Simulation summary

Task: estimate the PBE result for a (001) slab of TlCl (Fm$\bar{3}$m) (6.5 Å thin film).
Answer: CBM depth below vacuum 2.22 eV